| Crystal | Symmetry | Theory | K0 [GPa] |
|---|---|---|---|
| YInTe2 | R-3m, No. 166 | r2SCAN+rVV10 | 33 |
| SrAuAl4 | Cmcm | DFT (r2SCAN) | 72 |
| Ba2TiMoO6 | Fm-3m, No. 225 | DFT (r2SCAN) | 183 |
| La3Bi2Te3 | P4/nmm, No. 129 | r2SCAN+rVV10 | 50 |